Calculated properties

TbCrSe3 (No. 62)
functional: r²SCAN
largest principal effective mass of holes: 1.61 mₑ
vertical energy spacing from the valence band edge to the next band below: 0.47 eV
minimum energy separation to the next conduction band for states near the CBM: 0.21 eV
minimum splitting between the top two valence bands near the VBM: 0.21 eV
abs(Ec↑ − Ec↓): 0.00 eV
abs(Ev↑ − Ev↓): 0.00 eV